Computed values

With LAK on r²SCAN geometries, we obtain for an O atom (bonded to 2 In and 1 Ga; 3.18 Å from the defect) at an O vacancy (charge 0; the missing O was bonded to 2 In and 1 Ga; nearest metals In at 1.7 Å, In at 2.1 Å, Ga at 2.4 Å, Ga at 3.1 Å and Ga at 3.4 Å) in amorphous InGaZnO$_4$ quenched at 270 K/ps (remark: such values missed their lab check; a learned potential made the glass; the structure isn't a minimum in HSE06) an oxygen-17 quadrupolar coupling C_Q of 5.14 MHz.

With ωB97M-V//PBE0-D3(BJ), we obtain for the gas-phase reaction SiH3(NEt2) + NH3 → SiH2(NH2)(NEt2) + H2 (remark: not checked against measurements; the barrier from the reactants' complex may be much higher) a single-step enthalpy of the transition state relative to separated reactants at 298 K of 142.2 kJ/mol, a ΔG‡ (298 K, 1 bar), one step, relative to separated reactants of 192 kJ/mol, a ΔG‡ (500 K, 1 bar), one step, relative to separated reactants of 225 kJ/mol and a ΔG‡ (700 K, 1 bar), one step, relative to separated reactants of 258 kJ/mol.

Calculations on LuRu [#221] (at the r2SCAN equilibrium geometry) with HSE06 + Boltzmann transport with a constant mean free path (remark: the same calculation in r2SCAN missed its lab check) yield a Hall carrier concentration n$_H$ at 295 K (from the magnitude of the mean R$_H$) of 8.23 ×10²² cm⁻³ and a Hall mobility per nm of mean free path at 295 K of 0.987 cm²/Vs.

With DFT (r2SCAN), we obtain for F on O's site next to S on O's site in α-quartz SiO2 [P3221] (charge -1) a Bader atomic charge at a single Si site (distance to defect centre: 0.4 Å) of 2.62 e, a Bader atomic charge at a single O site (distance to defect centre: 1.8 Å) of -1.61 e, a Bader atomic charge at a single O site (distance to defect centre: 2.0 Å) of -1.61 e, a Bader atomic charge at a single Si site (distance to defect centre: 2.1 Å) of 2.21 e, a Bader atomic charge at a single O site (distance to defect centre: 3.0 Å) of -1.62 e and a Bader atomic charge at a single O site (distance to defect centre: 3.1 Å) of -1.62 e.